DFT results

Crystal, System, Theory, Remark, Gibbs free energy barrier at 25 °C (largest rise from the reactants or any preceding minimum) [kJ mol⁻¹], log10(k_Eyring/s⁻¹) per bond at 25 °C with 1 mol/L pre-associated etchant
"reaction in which HCl cleaves the Mo–N bond of MoO2(OH)-NHMoO2OH, a model fragment of an oxidised molybdenum nitride surface, in an aqueous medium", "via initial addition of the incoming ligand to the metal, 1 M etchant as a preformed complex, 3 added explicit waters", ωB97M-V/SMD//B3LYP-D4, "this method missed its lab check; the metal has fewer neighbors than in many solids, so may react far more easily than its film; the metal may hold too few waters; ωB97M-V's barriers on metals are below measured ones; forms with a further bridge, which can be much lower, were left out", 27.0, 8.1